Calculated properties

At the r2SCAN+U level, KMgCrF6 [P-31c] shows a nearest-neighbour Cr–F distance of 1.92 Å, a nearest-neighbour Mg–F distance of 1.99 Å and a nearest-neighbour K–F distance of 2.65 Å. According to r²SCAN, Ce$_{3}$ThPu$_{2}$P$_{6}$ [C2/m, #12] has a nearest-neighbour Pu–P distance of 2.91 Å, a nearest-neighbour Th–P distance of 2.92 Å and a nearest-neighbour Ce–P distance of 2.95 Å. At the r²SCAN level, Ti$_{2}$Pd$_{2}$AlSb [I-42d, #122] shows a nearest-neighbour Ti–Pd distance of 2.55 Å, a nearest-neighbour Pd–Al distance of 2.59 Å and a nearest-neighbour Pd–Sb distance of 2.67 Å. According to r2SCAN+rVV10, InTe$_{2}$ [Cmcm, #63] has a nearest-neighbour In–Te distance of 2.97 Å and a closest Te–Te contact distance of 3.01 Å. At the r2SCAN+rVV10 level, Tl$_{6}$IBr$_{5}$ [C2/m, #12] shows a nearest-neighbour Tl–Br distance of 3.24 Å and a nearest-neighbour Tl–I distance of 3.42 Å. According to r²SCAN, YbMn$_{2}$ [Ama2, #40] has a closest Mn–Mn contact distance of 2.68 Å and a nearest-neighbour Yb–Mn distance of 3.14 Å. At the r²SCAN level, Cu$_{2}$AuPSe$_{4}$ [I-42m, #121] shows a nearest-neighbour P–Se distance of 2.28 Å, a nearest-neighbour Cu–Se distance of 2.40 Å and a nearest-neighbour Au–Se distance of 2.61 Å. According to r²SCAN, Y$_{4}$PdZn$_{3}$ [P4/mmm, #123] has a nearest-neighbour Y–Pd distance of 3.04 Å and a nearest-neighbour Y–Zn distance of 3.07 Å. At the r²SCAN level, La$_{3}$Ga$_{4}$Al$_{2}$ [C2/m, #12] shows a closest Ga–Ga contact distance of 2.50 Å, a nearest-neighbour Ga–Al distance of 2.51 Å and a nearest-neighbour La–Ga distance of 3.32 Å. At the r2SCAN+rVV10 level, Cs$_{2}$PdSeS [Imm2, #44] shows a nearest-neighbour Pd–S distance of 2.41 Å, a nearest-neighbour Pd–Se distance of 2.49 Å and a nearest-neighbour Cs–S distance of 3.50 Å. According to r2SCAN+rVV10, Sr3PbS4 [Pmmm] has a nearest-neighbour Sr–S distance of 2.99 Å and a nearest-neighbour Pb–S distance of 3.00 Å. At the r²SCAN level, TbYbS$_{3}$ [Cmcm, #63] shows a nearest-neighbour Yb–S distance of 2.63 Å and a nearest-neighbour Tb–S distance of 2.72 Å. According to r²SCAN, BiMg$_{2}$VO$_{6}$ [Pnma, #62] has a nearest-neighbour V–O distance of 1.68 Å, a nearest-neighbour Mg–O distance of 1.98 Å and a nearest-neighbour Bi–O distance of 2.20 Å. According to r²SCAN, NbRh3In2 [P4/mmm] has a nearest-neighbour Nb–Rh distance of 2.77 Å and a nearest-neighbour Rh–In distance of 2.77 Å. At the r²SCAN level, TaNbWMo$_{3}$ [P2$_{1}$/m, #11] shows a closest Mo–Mo contact distance of 2.70 Å, a closest W–W contact distance of 2.72 Å, a nearest-neighbour Nb–Mo distance of 2.77 Å and a nearest-neighbour Ta–Mo distance of 2.77 Å. At the r²SCAN level, Ca3YZn4 [P4/mmm] shows a nearest-neighbour Y–Zn distance of 3.06 Å and a nearest-neighbour Ca–Zn distance of 3.14 Å.